DFT results

At the RPBE level, silicon carbide (space group P6_3mc) (6H polytype, in tension along [0001], other stresses relaxed) (remark: not checked against measurements) shows an engineering tensile strain at the peak stress of 15 %. At the PBEsol level, Rh2Si (space group Pnma) (Co2Si-type structure, axes b < a < c, in tension along [001], other stresses relaxed) (remark: not checked against measurements) shows an engineering tensile strain at the peak stress of 20 %. According to PBEsol, KTaO3 (space group Pm-3m) (cubic perovskite structure, in tension along [111], other stresses relaxed) (remark: not checked against measurements; in r2SCAN an instability sets in before the peak) has an engineering tensile strain at the peak stress of 47.5 %. According to RPBE, barium fluoride (space group Fm-3m) (fluorite-type structure, in tension along [100], other stresses relaxed) (remark: not checked against measurements; in r2SCAN an instability sets in before the peak) has an engineering tensile strain at the peak stress of 47.5 %.